Calculated properties

We ran vdW-DF2 on NiAg (R-3m) (on the lattice of NiCu) (remark: doubtful) and found that its density of states within about 0.2 eV of the Fermi level is 0.801 states/eV per atom and its spin polarisation near the Fermi level is -26.22 %.
When GaNiMn2N (P4/mmm, #123) (+5.4% [001]/[100] shear strain) is calculated with DFT-LDA, the density of states within about 0.2 eV of the Fermi level is 0.579 states/eV per atom, the spin polarisation near the Fermi level is -7.44 %, the largest spin moment on one atom is 1.413 μB, the energy relative to the unstrained cell is 7.154 meV/atom and the shear stress is 4.221 GPa.
We ran GGA-PBEsol on TiHgNSb (P3m1, #156) (remark: doubtful) and found that its density of states within about 0.2 eV of the Fermi level is 0.122 states/eV per atom.
We ran rSCAN on AgLaO3 (Pm-3m, #221) (at 15 gigapascals) and found that its density of states within about 0.2 eV of the Fermi level is 0.154 states/eV per atom.
We ran WC on MoRu4 (P-6m2) (+2% biaxial strain in the (0001) plane, other dimensions held) and found that its density of states within about 0.2 eV of the Fermi level is 0.980 states/eV per atom.
When HfZr (P-6m2) (+1% biaxial strain in the (0001) plane) is calculated with GGA-PBEsol, the density of states within about 0.2 eV of the Fermi level is 0.895 states/eV per atom, the mean Fermi velocity is 3.155 10⁵ m/s, the energy relative to the unstrained cell is 2.641 meV/atom and the mean in-plane stress, positive in tension is 1.797 GPa.
When V2SSe2 (P-3m1, #164) (at 0.5 gigapascals) is calculated with PBE+D3(BJ), the density of states within about 0.2 eV of the Fermi level is 0.634 states/eV per atom, the spin polarisation near the Fermi level is 92.04 % and the largest spin moment on one atom is 1.872 μB.
We ran GGA-PBE on a sheet of FeBi2Se4 (+1.5% biaxial strain in its plane) and found that its density of states within about 0.2 eV of the Fermi level is 0.770 states/eV per atom, its spin polarisation near the Fermi level is -1.38 % and its largest spin moment on one atom is 0.492 μB.
We ran GGA-PBEsol on ordered PtGe0.25Si0.75 (Pm, #6) (+0.5% axial strain in the [010] direction) and found that its density of states within about 0.2 eV of the Fermi level is 0.230 states/eV per atom, its energy relative to the unstrained cell is 0.168 meV/atom and its uniaxial stress, positive in tension is 0.611 GPa.
When IrNi3Si4 (Pm) (+1.5% biaxial strain in the (010) plane) is calculated with rSCAN, the density of states within about 0.2 eV of the Fermi level is 0.255 states/eV per atom.
When a two-dimensional crystal of titanium diselenide (TiSe2) (biaxial strain ε∥ = +3%) is calculated with GGA-PBE, the density of states within about 0.2 eV of the Fermi level is 0.230 states/eV per atom.
When Ag2AuSn (Pm) (on the lattice of Ag2CuSn) is calculated with GGA-PBE, the density of states within about 0.2 eV of the Fermi level is 0.282 states/eV per atom.